G0W0 with spin-orbit coupling run on In2CaSe4 in #166 finished: calculated band-gap energy = 1.2 eV
r2SCAN run on Zr10Ba15LiO35 in #82, non-spin-polarized finished: calculated band-gap energy = 0.0 eV
HSE06 run on In2Rb4S5 in #5 finished: calculated band-gap energy = 2.6 eV
r2SCAN run on YGeTe3 in #11 finished: calculated band-gap energy = 0.0 eV
G0W0 with spin-orbit coupling run on AlCd2AgTe4 in #121 finished: calculated band-gap energy = 1.8 eV
DD-r²SCANH with spin-orbit coupling run on Pd4Te3Cl4 in P-1 finished: calculated band-gap energy = 1.3 eV
HSE06 run on SnTi3O7 in #4 finished: calculated band-gap energy = 2.4 eV
r²SCANh run on PbCu16Zn7Si8S32 in Cm finished: calculated band-gap energy = 2.5 eV
r2SCAN run on GaAg2BSe4 in #82 finished: calculated band-gap energy = 1.3 eV
r2SCAN run on Zn2CuRu in #225 finished: calculated band-gap energy = 0.0 eV
r²SCAN+rVV10 run on CuInTeS in Cc finished: calculated band-gap energy = 0.5 eV
HSE06 run on Bi4As2Te3 in #164 finished: calculated band-gap energy = 0.3 eV